First-principles data

Within HSE, orthorhombic K2NaAs (potassium sodium arsenide) (space group Cmcm) is found to have a calculated bandgap of 0.65 eV. Within r²SCAN, hexagonal Pa2CuAu3 intermetallic (space group P6/mmm) is found to have a calculated bandgap of 0.00 eV. tetragonal Ba4Nb6O13 (barium niobium oxide) (space group I4/mmm) was studied in r²SCAN, where its net magnetization equals 0.00 μ_B/atom. tetragonal TaWCoSn intermetallic (space group I4/mmm) was studied in r²SCAN, where its site magnetic moment (max.) equals 1.11 μ_B, its magnetic polarization J equals 0.00 T, its magnitude of the spin polarisation P at the Fermi energy equals 0.00 % and its E(lowest non-FM order) − E(FM) equals -45 meV per magnetic atom. Within r²SCAN, the (101) facet of tetragonal ZrTaRu2 intermetallic (space group P4/mmm) is found to have a work function of 4.00 eV. Within r²SCAN, rhombohedral Y3Tl2C2 (yttrium thallium carbide) (space group R-3m) is found to have an incompressibility of 62 GPa. Within r2SCAN+rVV10, the (001) facet of tetragonal Cd4S3Cl2 (space group I-4m2) is found to have a VBM depth below vacuum of 7.36 eV. Within HSE, orthorhombic CaHf2SnS6 (calcium hafnium tin sulfide) (space group Pmc2_1) is found to have a calculated lowest direct bandgap of 1.86 eV. Within r²SCAN, cubic Sr4Sb6O19 (space group Pn-3) is found to have an enthalpy of formation of -2.11 eV atom⁻¹. Within r2SCAN+rVV10, Sc3In3Se4S2 (space group Cmcm) is found to have a net magnetization of 0.00 μ_B/atom. Within HSE, triclinic cupric tungstate is found to have a net magnetization of 0.00 μ_B/atom. Within r²SCAN, trigonal Ta3In2C2 (tantalum indium carbide) (space group P-3m1) is found to have an enthalpy of formation of -0.47 eV atom⁻¹.